First-principles data

Formula & Space group & Theory & Binding energy of the lowest direct exciton [eV] & Energy of the lowest bright exciton [eV] & Refractive index at 589 nm with excitons \\
\hline
SnPb$_5$O$_8$ & P-1 & HSE06+BSE & 0.581 & 3.185 & 2.618 \\